Calculated properties

[r2SCAN meta-GGA] VW4Ge3 (space group I4/mcm), (001)-plane biaxial strain: +0.75%: strain perpendicular to the (001) plane = -0.587 %
[HLE17] ZnSnSe3 (space group R-3): CBM effective mass = 0.10 m0
[vdW-DF3-opt2] C12H18Cd2Cl4N6Te2 (space group P-1) (remark: doubtful: it includes the strain energy of another functional's geometry): heat of formation = -0.2 eV/atom
[r²SCAN50+SOC] CuAgSbO3 (space group Pc), under 5 GPa pressure: theoretical bandgap = 5.6 eV
[SevenNet-l3i5 (machine-learned potential)] Pt3In2 (space group P63/mmc), [0001]–[11-20] shear strain: +3.6%: ΔE vs. the undeformed cell = 2.075 meV atom⁻¹, τ = 0.945 GPa
[HSE06 hybrid DFT] Mg2Zn5S5Se2 (space group Cm): onset energy of strong light absorption (abs. coeff. 10/μm) = 4.318 eV, reflectance R at λ = 589 nm = 15.98 %, index of refraction at 589 nm = 2.332, Im(ñ) at 589 nm = 0.000, index of refraction at 193 nm = 3.228, Im(ñ) at 193 nm = 1.358
[vdW-DF-cx] RhPd3 (space group Pmmn) (remark: doubtful: the run may have ended in a false, metastable or unconverged electronic or spin state): density of states within about 0.2 eV of the Fermi energy = 2.346 states/eV per atom, maximum local spin moment = 0.000 Bohr magnetons
[GGA-PBEsol] WRu (space group Pmma): transverse wave speed c_T in a polycrystalline solid = 2.509 km s⁻¹, elastic Debye temperature θ_D = 344.5 K
[r2SCAN meta-GGA] In2CoAu3Sn3 (space group P3m1) (remark: not the ground state): heat of formation = 0.0 eV/atom
[r2SCAN meta-GGA] CdHfPd2 (space group Fm-3m): ρ_calc = 12.10 g/cm3, ⟨d_NN⟩ = 2.821 Å, cell length a = 6.516 Å, avg. NN distance at the Cd site (8 neighbors) = 2.821 Å
[PET-OMat-S (machine-learned potential)] CoAg3Au2Sn8 (space group Pm): atomic volume = 24 Å^3/atom
[r2SCAN meta-GGA] Ag7Cu (space group P4/mmm), (110)-plane biaxial strain: -2%: theoretical bandgap = 0.0 eV
[r2SCAN meta-GGA] CaNiAl4Ge2 (space group R-3m): atomic volume = 19 Å^3/atom
[SevenNet-l3i5 (machine-learned potential)] Y6ScGaN8 (space group P2/m): atomic volume = 14 Å^3/atom
[GGA-PBEsol] In3Y4BN8 (space group P3m1), under 2.5 GPa pressure (remark: doubtful: the gap is so narrow that the bands may be inverted): m_h* (harmonic average over directions) = 4.284 m0
[r²SCAN+D3(BJ)-ATM] C6Cl6 (space group P21/c), (100)-plane biaxial strain: -0.5%: atomic volume = 18 Å^3/atom